HSE06 predicts that Zn$_2$In$_2$GaGe [No. 1] (remark: doubtful: this method may have relaxed the cell to another structure than the given one) has an atomic volume of 20.4 Å³ per atom.
PBEsol predicts that CrCd3 [Pm-3m] (remark: not the ground state) has a C12 of 66.33 GPa, a C44 of 43.42 GPa, a largest atomic spin magnetic moment of 3.550 μ_B, a Hill-averaged Poisson ratio of 0.339, an isotropic aggregate V$_P$ of 3.618 km/s and a polycrystalline transverse sound velocity of 1.788 km/s.